crystal, space group, theory, formation enthalpy [eV/atom]
K4Se3S, P3m1, DFT (r2SCAN), -1.11
VInF3, Pm-3m, AM05, -1.94